Calculated properties

DFT (LDA) predicts that a (1 1 0) slab of orthorhombic LiN3Si2 (Cmc2_1, no. 36) (4.6 Å thick film) has an ionization energy of 5.55 eV. DFT-PBEsol gives a (1 1 0) slab of Heusler FeRu2Sn (8.7 Å thick film) a mean density of states in a window of roughly ±0.2 eV centred on E_F of 1.039 states/eV per atom, a spin polarisation of the electronic states near the Fermi level of 23.66 % and a maximum local spin moment of 2.918 μB. revPBE gives rhombohedral cadmium silicon phosphide (CdSiP2) (R3m, no. 160) a calculated E_g of 0.00 eV. When CdSiP2 (chalcopyrite, I-42d) is measured, the band gap is 2.2 eV (0 K). r2SCANh predicts that triclinic Al4In2NP5 (P1, no. 1) has a calculated widest gap in the density of states around E_F of 0.805 eV and a calculated HOMO-LUMO gap of 0.805 eV.